* free sheet of graphene, one impact of a neutral 5 eV Cl atom, incident along the normal, aimed at a point 0.1 Å from the highest C atom, on a line that passes 0.10 Å from C at the top and 1.36 Å from C at the top, slab at 0 K: r2SCAN molecular dynamics (remark: not checked against measurements; one trajectory, not a mean) energy along the normal that the reflected Cl lacks to escape 0.08 eV, lateral kinetic energy of the reflected Cl (as it comes clear) 0 eV